Computed values

| formula | space group | functional | remark | minimum optical phonon frequency ω_min at the Γ point (imaginary modes negative) [1/cm] |
|---|---|---|---|---|
| NiS6F2 | C2/m | rVV10 | not the ground state | 33.68 |
| Ni5Si | Pmmn | MACE-MPA-0 (machine-learned potential) | - | 71.63 |
| TaW2Mo | P4mm | PET-OMat-S (machine-learned potential) | - | 116.5 |
| Ca2SCl2 | R-3m | MACE-MPA-0+D3(BJ) (machine-learned potential) | - | 88.68 |
| MgBi2F12 | P-1 | rVV10 | - | 62.86 |
| Y3Ag8 | C2/m, monoclinic | MACE-MPA-0 (machine-learned potential) | - | 31.03 |
| Pt4Pd5Ge4 | I4/m | PET-OMat-S (machine-learned potential) | - | 30.30 |
| Pt3In8Ga | Pm-3m, cubic | MACE-MPA-0 (machine-learned potential) | - | 57.53 |
| V4W3Cr | P4/mmm, tetragonal | SevenNet-l3i5 (machine-learned potential) | - | 54.76 |
| ZrNb3N4 | P-6m2, hexagonal | SevenNet-0 (machine-learned potential) | - | 99.60 |
| Nb2CrFe3 | P63/mmc, hexagonal | DFT (PBEsol) | - | 99.27 |
| Au2Cu8Si | C2/m, monoclinic | DFT (PBEsol) | - | 71.86 |
| Co3Zn | P4/mmm | DFT (PBEsol) | - | 144.8 |
| Bi2In2Sb2Te9 | C2/m, monoclinic | rVV10 | - | 27.47 |
| Mg4Au3Cu | R-3m, rhombohedral | MACE-MPA-0 (machine-learned potential) | - | 48.72 |
| Mg5Sb | Cmmm, orthorhombic | DFT (PBEsol) | - | 81.86 |
| Ca4Ga2N | I41/amd, tetragonal | DFT (PBEsol) | - | 56.78 |
| Ca3Mg4 | P63/m, hexagonal | MEAM (force field) | - | 49.01 |
| BaCuCoF6 | C2, monoclinic | DFT (PBEsol) | - | 61.45 |
| La3Co2Si2N3 | I4/mmm, tetragonal | PET-OMat-S (machine-learned potential) | - | 77.98 |
| Sc2ZrAl5 | I4/mmm, tetragonal | DFT (PBEsol) | - | 155.2 |
| PdNi5 | P-62m, hexagonal | SevenNet-0 (machine-learned potential) | - | 118.5 |
| Ir3Co4 | I4/mmm, tetragonal | DFT (PBEsol) | - | 73.51 |
| Ir2In3 | P-3m1, trigonal | DFT (PBEsol) | - | 90.75 |